Relaxed structures from a DFT study of randomly placed La vacancies in Al2La (Fd-3m); 5.9 per 100 lattice sites, or 18% of the La sites

They can include metastable forms, forms that only their symmetry keeps from distorting, and reference structures, such as a clean host or a free molecule. Many lattices were held, and may come from another functional. Learned potentials proposed many of the starting structures, and made any amorphous part.

A periodic cell (136 Al and 56 La atoms), relaxed in PBEsol with the lattice free:
192
Lattice="3.995 -12.0043 8.0055 -12.0148 -8.0094 -3.9977 7.9868 -7.9814 -15.9773" pbc="T T T"
Al -3.03 -14.986 -19.013
La -2.21 -17.864 -17.816
Al -1.052 -14.991 -16.971
Al 2.97 -11.002 -16.95
Al 4.931 -11.045 -14.955
Al 6.926 -9.037 -14.992
Al -2.992 -19.028 -14.93
Al -0.96 -16.998 -14.893
Al 0.98 -15.009 -14.903
Al 2.959 -13.01 -14.938
Al -5.048 -12.891 -14.885
La -2.053 -13.971 -14.124
La -2.023 -22.033 -13.96
La 5.974 -14.001 -13.993
La 2.124 -18.108 -13.801
Al 0.911 -12.927 -13.059
Al 0.979 -21.04 -12.958
Al -2.962 -16.962 -12.97
Al 5.024 -16.976 -12.954
Al -5.002 -14.964 -12.972
Al 3.001 -15.005 -12.961
Al 8.983 -12.975 -12.967
Al -7.065 -12.929 -12.952
Al -1.08 -11.001 -13.001
Al 6.901 -11.035 -12.97
Al -0.961 -18.99 -12.947
Al 4.92 -9.048 -12.938
La -0.033 -24.03 -11.962
La -3.979 -20.027 -11.993
La 7.993 -16.01 -11.968
La 3.803 -12.007 -11.961
La 0.093 -15.9 -11.902
La -4.146 -12.051 -11.871
Al 2.944 -24.98 -11.004
Al 5.003 -22.993 -10.953
Al -0.995 -21.033 -10.954
Al -4.977 -16.981 -11.002
Al -2.956 -14.963 -11.018
Al 4.985 -14.986 -10.955
Al -1.046 -12.951 -11.005
Al 6.956 -12.974 -10.981
Al 0.953 -10.982 -10.965
Al -7.093 -10.888 -10.987
Al 0.982 -18.998 -10.932
Al 2.982 -16.913 -10.905
Al 3.028 -8.982 -10.891
Al 4.967 -6.961 -10.871
La 6.102 -9.861 -10.06
La 2.14 -21.981 -9.975
La -2.013 -17.968 -9.987
La 5.82 -17.994 -9.953
La -2 -9.98 -9.985
Al 0.995 -24.933 -8.988
Al -3.047 -21.001 -8.985
Al -5.037 -18.986 -9.002
Al 2.969 -19.008 -8.971
Al 10.953 -19.033 -8.959
Al 0.975 -16.982 -8.994
Al 6.992 -15.033 -9.004
Al -0.995 -14.946 -8.991
Al -2.94 -12.951 -8.963
Al 5.017 -12.94 -9.024
Al 3.042 -10.934 -8.961
Al 1.009 -8.999 -8.994
Al -0.99 -6.967 -9.039
Al -1.01 -22.997 -8.95
Al 4.994 -21.022 -8.891
Al 8.965 -17.065 -8.935
Al -4.992 -10.974 -8.92
La -7.995 -12.015 -8.145
La -0.017 -20 -7.992
La -3.98 -15.819 -8.022
La -3.989 -7.964 -7.999
La 0.095 -12.026 -7.945
La 7.9 -20.091 -7.848
La 4.045 -7.949 -7.777
Al 1.05 -14.961 -7.065
Al 3.011 -13.012 -7.073
Al 5.063 -10.976 -7.055
Al 2.967 -20.988 -6.983
Al 5.001 -19.002 -6.979
Al -3.017 -18.926 -7.043
Al 7.035 -17.072 -6.95
Al -0.976 -16.965 -7.045
Al -6.997 -15.016 -6.977
Al 8.997 -15.044 -6.95
Al -4.996 -12.977 -6.977
Al -2.958 -11.01 -6.994
Al -8.963 -9.056 -6.975
Al -0.993 -8.997 -7.038
Al 1.003 -6.967 -7.009
Al 2.964 -4.96 -7.002
Al 0.927 -22.96 -6.933
La 2.116 -17.847 -6.097
La 5.864 -14.133 -6.135
La -1.995 -6.009 -6.032
La -5.921 -18.082 -5.928
La -5.895 -10.112 -5.851
La -2.176 -21.801 -5.844
La 10.119 -18.155 -5.771
Al 0.977 -20.976 -4.992
Al -0.948 -18.915 -5.044
Al -3.011 -16.96 -5.049
Al 5.021 -17.029 -4.957
Al -4.985 -15.005 -5.022
Al 2.957 -14.94 -5.005
Al -7.042 -13.004 -5.044
Al 0.956 -12.984 -4.998
Al -1.047 -11.067 -5.016
Al -9.011 -11.008 -4.986
Al -11.019 -9.048 -4.992
Al -2.979 -8.993 -5.015
Al -5.029 -7.008 -4.969
Al 2.983 -6.98 -4.955
Al 0.988 -5.033 -4.979
Al 7.05 -18.984 -4.917
Al 5.079 -8.986 -4.931
La 3.864 -11.868 -4.15
La 4.096 -20.084 -4.113
La -0.103 -15.901 -4.112
La 0.091 -8.143 -4.109
La -8.005 -16.013 -3.984
La 8 -15.958 -3.969
La -8.031 -7.987 -3.972
Al 0.994 -18.953 -3.05
Al 6.909 -12.975 -3.087
Al -0.994 -21.004 -2.965
Al -5.021 -16.992 -2.995
Al 2.984 -16.977 -3.021
Al -3.029 -15.032 -3.012
Al 4.953 -14.962 -3.034
Al -9.023 -12.974 -2.987
Al -1.061 -13.028 -2.989
Al 0.935 -11.03 -2.972
Al 3.036 -8.994 -2.964
Al -3.025 -7.04 -2.999
Al -1.011 -5.069 -3.008
Al 1.01 -3.047 -2.989
Al -7.104 -10.947 -2.941
Al -5.072 -8.949 -2.937
La -2.121 -18.128 -2.122
La -5.933 -13.881 -2.136
La -2.147 -10.122 -2.124
La 1.948 -13.992 -1.997
La 1.995 -6.022 -2.013
La 5.982 -17.994 -1.948
La -6.147 -5.899 -1.851
Al 4.957 -12.971 -1.061
Al -5.013 -19.063 -1.01
Al -7.01 -17.022 -1.019
Al 0.96 -16.988 -1.043
Al -9.001 -15.007 -1.01
Al -1.056 -15.039 -1.005
Al 6.942 -14.925 -0.999
Al -3.021 -13.036 -0.97
Al -5.055 -10.984 -0.958
Al 3.001 -11.002 -1.024
Al 0.958 -9.025 -1.039
Al -1.019 -7.063 -1.048
Al -3.036 -5.045 -0.995
Al -2.986 -21.04 -0.924
Al -7.06 -8.984 -0.937
La -4.025 -16.027 0.009
La -8.011 -12.007 0.024
La -0.042 -12.02 0.013
La -4.018 -8.04 0.018
La -0.018 -4.034 0.012
La 4.051 -15.88 0.088
Al -3.004 -19.043 1.018
Al -1.043 -17.006 1
Al -7.016 -15.023 0.97
Al 0.963 -15.009 1.014
Al -5.038 -13.038 0.961
Al 2.966 -12.983 0.986
Al -2.998 -11.007 0.967
Al 5.003 -11.036 0.992
Al -1.01 -9.018 0.963
Al 0.996 -7.014 0.996
La -6.04 -18.052 1.962
La 1.998 -10.003 1.992
La -2.121 -13.9 2.126
Al -3.013 -17.001 3.021
Al -5.042 -15.037 2.997
Al 2.955 -15.043 3.029
Al 0.981 -13.009 3.021
Al -1.006 -10.988 3.031
La 4.108 -12.151 3.894
La -0.034 -16.035 4.021
Al 0.976 -11.039 5.036
Al 2.992 -9.067 4.995
Al -1 -13.011 5.061
La 1.986 -14.063 6.014

A periodic cell (136 Al and 56 La atoms), relaxed in PBEsol with the lattice free:
192
Lattice="8.0204 -12.0198 4.0495 -15.9818 -3.9915 3.9767 -0.0217 -7.948 -15.9587" pbc="T T T"
Al -0.945 -8.979 -14.883
La -5.879 -9.829 -14.095
Al -8.942 -10.902 -12.97
Al 2.979 -14.967 -12.907
Al 0.998 -12.966 -12.895
Al -0.942 -10.914 -12.872
Al -2.933 -8.97 -12.922
La -0.026 -15.959 -12.143
La -11.853 -12.102 -12.124
La -3.868 -12.046 -12.072
La 0.154 -7.811 -11.799
Al 0.999 -18.935 -11.012
Al 2.984 -16.969 -10.97
Al -11.044 -15.018 -10.982
Al -8.974 -12.955 -11.006
Al -6.913 -10.909 -11.047
Al -4.953 -8.945 -11.024
Al -2.971 -6.94 -10.982
Al -5.045 -16.9 -10.93
Al -3.015 -14.971 -10.928
Al 4.99 -14.973 -10.932
Al -0.968 -12.973 -10.909
Al 1.015 -10.949 -10.863
La 5.927 -18.069 -10.008
La -10.027 -17.967 -9.981
La -2.019 -17.958 -9.97
La -13.986 -14.007 -9.948
La 1.972 -13.969 -9.94
La -6.093 -13.832 -9.867
La -9.873 -10.081 -9.889
La -1.964 -9.961 -9.936
Al 0.998 -16.966 -9.014
Al -6.996 -16.912 -8.97
Al -9.01 -14.965 -8.992
Al -0.987 -14.995 -9.017
Al -11.001 -12.991 -9.008
Al -3.021 -12.959 -9
Al -12.933 -10.997 -9.038
Al -4.957 -10.929 -9.035
Al -6.975 -8.914 -9.026
Al -2.967 -20.994 -8.91
Al -4.984 -18.944 -8.931
Al 3.018 -18.94 -8.946
Al 2.989 -10.939 -8.888
Al 1.03 -8.995 -8.866
Al -0.984 -6.982 -8.906
La -7.99 -19.94 -7.958
La -4.002 -7.943 -7.986
La 0.049 -19.963 -7.949
La -11.97 -15.946 -7.914
La 3.998 -15.941 -7.938
La -3.891 -15.88 -7.845
La -0.119 -12.077 -7.77
Al -0.992 -16.999 -6.973
Al -8.996 -16.918 -6.956
Al 1.007 -14.98 -6.968
Al -3.038 -10.928 -6.973
Al -9.036 -8.931 -6.98
Al 1.075 -6.98 -6.968
Al -7.012 -6.926 -7.025
Al -6.952 -22.992 -6.922
Al -4.938 -21.014 -6.927
Al -2.986 -19.006 -6.917
Al 6.954 -16.935 -6.944
Al -6.964 -14.963 -6.942
Al -12.953 -12.957 -6.931
Al -4.94 -12.962 -6.947
Al 2.962 -12.929 -6.938
Al -11.047 -10.948 -6.946
Al -0.967 -9.015 -6.915
La -6.104 -10.064 -6.129
La 2.01 -17.939 -5.968
La -9.943 -13.785 -6.002
La -5.982 -17.982 -5.948
La 5.872 -13.883 -5.812
La 2.081 -9.898 -5.847
La -1.867 -6.104 -5.838
Al -7.025 -20.954 -5.002
Al -9.026 -18.948 -4.959
Al -6.927 -12.979 -4.952
Al -8.984 -10.933 -4.981
Al -11.011 -8.954 -4.978
Al -3.043 -8.999 -4.99
Al -4.999 -6.988 -5.019
Al 1.048 -4.931 -4.971
Al -1.012 -18.988 -4.939
Al -3.016 -17.046 -4.926
Al 5.036 -16.97 -4.897
Al -10.989 -16.904 -4.936
Al -4.963 -14.983 -4.936
Al 2.97 -14.976 -4.915
Al 1.037 -12.908 -4.907
Al -0.935 -10.859 -4.854
Al -1.006 -3.028 -4.95
La -0.111 -15.825 -4.084
La -15.898 -8.075 -4.081
La -8.012 -15.951 -3.958
La -3.798 -12.001 -4.008
La -7.981 -7.964 -4.018
La -4.029 -3.979 -4.004
La -4.122 -20.107 -3.82
Al -7.051 -18.95 -2.958
Al -10.965 -14.915 -2.985
Al -8.946 -12.983 -2.992
Al -6.941 -10.983 -3.028
Al -4.977 -9.003 -3.023
Al -10.985 -6.973 -2.971
Al -3.021 -7.004 -2.984
Al -8.999 -4.948 -3.005
Al -5.003 -17.018 -2.945
Al 3.001 -16.956 -2.94
Al -3.001 -14.989 -2.938
Al 5.041 -15.05 -2.893
Al -0.948 -12.887 -2.908
Al 1.049 -10.937 -2.922
Al 3.013 -9 -2.918
Al -12.97 -8.931 -2.948
Al -1.042 -4.953 -2.931
La -10.066 -10.06 -2.088
La 1.874 -6.085 -2.074
La -2.003 -17.964 -1.955
La -5.95 -14.002 -1.97
La 2.027 -13.848 -1.958
La -6.009 -6.009 -2.005
La -2.121 -1.897 -1.822
Al -1.001 -7.068 -1.082
Al 0.999 -16.941 -1.004
Al -8.964 -14.977 -0.979
Al -0.973 -14.961 -1.01
Al -10.957 -12.981 -0.961
Al -2.982 -12.969 -0.993
Al -4.945 -10.983 -1.008
Al -12.959 -10.927 -0.979
Al -6.946 -9.014 -1.026
Al 0.99 -9.017 -0.98
Al -8.977 -7.031 -1.023
Al -3.049 -4.976 -1.009
Al -11 -4.937 -1.03
Al -5.074 -3.008 -1.017
Al -4.978 -18.974 -0.918
Al -7.013 -17.016 -0.949
Al 4.997 -13.045 -0.886
Al 2.955 -11.002 -0.858
La -7.99 -12.022 -0.005
La -3.825 -7.978 0.02
La -4.001 -15.978 0.054
La 3.902 -8.127 0.14
La -11.867 -7.875 0.141
La -8.104 -4.094 0.089
La -0.168 -4.151 0.154
Al -7.017 -14.999 1.039
Al 1.015 -15.013 1.042
Al -4.979 -12.972 1.008
Al -11.012 -11.016 1.021
Al -2.989 -10.985 1.013
Al -0.966 -9.093 0.952
Al -8.98 -9.048 0.958
Al -6.931 -7.02 0.972
Al 0.966 -7.038 0.966
Al 2.934 -5.07 1.015
Al -13.038 -4.975 0.977
Al -5.014 -4.997 0.979
Al -2.992 -2.997 1.028
Al -8.956 -17.061 1.059
Al 2.983 -12.996 1.071
Al 4.972 -11.026 1.084
Al -15.025 -7.007 1.052
La -10.098 -14.141 1.94
La -1.909 -13.906 1.916
La -5.988 -9.979 1.999
La -5.964 -17.981 2.068
Al -4.99 -14.964 3.012
Al -7.022 -12.999 3.005
Al 1.001 -13.024 3.024
Al -9.029 -11.021 2.997
Al -0.966 -10.999 2.983
Al 7.041 -11.012 3.05
Al -11.059 -9.086 3.018
Al -3.003 -9.016 3.012
Al 5.015 -9.03 3.047
Al -13.085 -7.08 3.026
Al -5.019 -7.011 3.015
Al -14.993 -5.029 3.019
Al -6.919 -4.969 2.999
La -8.113 -7.905 3.879
La -8.012 -16.016 4.039
La -4.01 -11.994 4.037
Al -2.973 -14.96 4.986
Al -9.001 -13.02 5
Al -0.945 -13.015 4.989
Al -7.002 -10.974 4.994
La -5.955 -13.996 6.02

A periodic cell (136 Al and 56 La atoms), relaxed in PBEsol with the lattice free:
192
Lattice="0.0417 16.0057 -0.0156 4.0018 -3.9753 -15.9753 -15.9941 -4.0392 -3.9747" pbc="T T T"
Al -11.069 -7.023 -18.954
Al -9.041 -4.981 -19.015
Al -10.956 0.926 -18.913
Al -8.937 3.025 -18.911
La -5.965 2.048 -17.992
La -9.984 5.985 -17.972
La -6.16 -5.851 -17.861
La -9.881 -2.119 -17.882
Al -11.028 -5.035 -17.011
Al -3.035 -4.997 -16.989
Al -4.999 -2.956 -16.98
Al -6.971 -0.959 -17.003
Al -6.958 7.031 -16.952
Al -8.987 8.971 -17.018
Al -0.926 8.993 -17.04
Al -8.97 0.973 -16.949
Al -1.024 0.986 -16.889
Al -10.945 2.97 -16.931
Al -2.937 3.004 -16.927
Al -4.95 5.039 -16.938
La 0.149 3.865 -16.073
La -11.98 -0.053 -15.96
La -3.995 -0.011 -15.956
La -11.943 7.956 -15.951
La -3.942 8.008 -15.969
La -0.04 -4.028 -15.924
La -7.931 4.007 -15.934
Al -3.05 -2.99 -14.961
Al -9.024 -1.041 -14.959
Al -6.963 0.984 -14.997
Al 1.017 0.984 -14.956
Al -4.941 2.965 -14.971
Al 3.086 2.977 -14.971
Al -2.883 4.989 -15.004
Al -0.905 6.976 -15.037
Al 1.087 8.98 -15.017
Al 3.023 10.993 -14.989
Al -12.916 -5.054 -14.909
Al -5.016 -5.007 -14.949
Al -11.031 -3.032 -14.927
Al -1.037 -1.011 -14.943
Al -12.962 2.969 -14.934
Al -10.975 4.942 -14.909
Al -8.942 6.967 -14.949
Al -6.907 8.92 -14.941
La -9.813 10.085 -14.084
La -6.196 -2.04 -13.993
La 2.085 6.008 -14.031
La -1.944 9.983 -14.019
La 1.894 -1.898 -13.869
La -9.898 1.859 -13.848
La -1.95 1.998 -13.788
La -5.807 5.854 -13.814
Al -1.026 -3.025 -12.969
Al -11.053 -1.07 -12.971
Al -3.029 -1.021 -12.965
Al -12.969 0.919 -13.009
Al -4.971 0.948 -13.015
Al 3.056 0.995 -13.03
Al -6.989 2.978 -12.992
Al 1.041 3.002 -13.022
Al -0.91 4.99 -13.028
Al -2.908 7.009 -13.004
Al -12.881 8.99 -12.954
Al -4.94 8.961 -12.967
Al 3.042 8.992 -12.974
Al 1.057 11.009 -12.961
Al -6.972 -5.019 -12.935
Al -9.033 -2.98 -12.874
Al -8.985 4.951 -12.947
Al -10.975 6.961 -12.949
La -3.998 -3.997 -11.985
La -7.964 7.97 -11.998
La 0.042 8.006 -12.015
La -12.095 3.828 -11.876
La -11.97 -4.049 -11.814
Al -6.981 -2.975 -10.994
Al -12.994 -1.059 -10.998
Al -4.955 -1 -10.986
Al -10.993 0.914 -10.959
Al 1.016 4.987 -10.997
Al -13.018 6.961 -10.956
Al -10.959 8.965 -10.988
Al -2.958 9.002 -10.973
Al -8.962 10.97 -11.016
Al -0.972 11.008 -11
Al 1.064 -2.994 -10.939
Al -2.968 0.961 -10.933
Al -9.006 2.974 -10.949
Al -0.961 3.015 -10.938
Al -7.011 5.004 -10.942
Al -4.973 7.042 -10.918
La -5.969 2.03 -10.154
La 1.905 1.891 -10.08
La -2.07 5.903 -10.079
La -1.779 -1.99 -9.983
La -5.974 10.014 -9.954
La -10.044 5.983 -9.937
La 1.946 10.083 -9.864
Al -12.969 -3.016 -8.963
Al -4.972 -2.952 -9.004
Al -6.963 -0.947 -9.026
Al -8.985 0.978 -9.008
Al -10.979 2.951 -8.955
Al -2.977 3.008 -8.959
Al -13.015 4.976 -8.973
Al -4.988 5.032 -8.954
Al -6.987 7.036 -8.957
Al 0.967 7.02 -9.038
Al -9.013 9.008 -8.983
Al -0.995 8.977 -9.03
Al -2.92 11.05 -9.002
Al 1.074 -1.035 -8.899
Al -0.982 1.014 -8.926
Al -10.98 10.935 -8.938
La -12.048 -0.102 -8.054
La -8.071 12.151 -8.147
La -3.977 0.041 -7.995
La -7.969 4.014 -7.993
La -12.169 7.968 -7.983
La 0.116 4.111 -7.933
La -3.897 8.143 -7.896
Al -10.997 -3.004 -6.988
Al -9.005 -0.953 -7.002
Al -0.956 -0.992 -6.981
Al -14.973 0.986 -7.033
Al -6.977 1.029 -7.025
Al 1.029 1.011 -6.996
Al -12.994 2.937 -7.018
Al -4.97 3.035 -6.985
Al -11.006 5.006 -7.005
Al -2.968 5.036 -6.977
Al -9.02 7.039 -6.987
Al -0.985 7.018 -7.022
Al -15.008 8.997 -6.998
Al 0.957 9.019 -6.993
Al -7.001 9.053 -7.004
Al -12.927 10.948 -6.967
Al -4.997 11.074 -7.043
Al -2.895 13.037 -7.044
La -5.996 -1.98 -5.995
La -10.008 2.021 -6.014
La -1.956 2.033 -5.954
La -5.982 6.034 -5.963
La -9.979 10.033 -5.992
Al 0.943 10.986 -5.08
Al -9.028 -2.959 -4.987
Al -10.992 -0.955 -5
Al -2.943 -0.999 -5.002
Al -12.993 1.005 -5.02
Al -4.953 1.041 -4.986
Al -14.962 2.934 -4.993
Al -6.951 3.034 -4.994
Al 1.004 2.979 -5.005
Al -8.996 5.026 -5.001
Al -0.984 5.015 -4.979
Al -10.994 7.041 -4.997
Al -2.975 7.011 -4.988
Al -12.943 9.032 -4.976
Al -5.019 9.01 -4.998
Al -14.992 10.925 -4.976
Al -6.981 11.06 -5.032
Al -0.917 13.053 -5.024
La -3.854 11.904 -4.161
La -12.062 4.117 -4.074
La -15.814 7.805 -4.095
La -12.074 12.137 -4.089
La -7.972 0.034 -3.991
La 0.191 0.006 -3.983
La -7.996 8.036 -3.975
La 0.023 7.989 -4.017
La -3.877 4.109 -3.826
Al -0.935 10.981 -3.058
Al -4.964 -1.022 -3.01
Al -10.988 1.046 -3.048
Al -2.955 0.986 -2.987
Al -0.964 2.944 -3.03
Al -8.997 3.031 -3.016
Al -6.968 5.007 -2.989
Al -5.022 7.021 -3.002
Al -2.961 8.97 -3.032
Al -10.973 9.055 -2.978
Al -9 11.072 -2.987
Al -6.979 13.015 -3.013
La -5.98 1.99 -2.021
La -5.941 10.006 -2.042
La -1.938 13.978 -2.028
Al -2.92 10.95 -1.058
Al -1.032 0.963 -0.968
Al -0.932 8.948 -1.037
Al -2.999 2.943 -0.934
La -0.008 3.972 -0.168
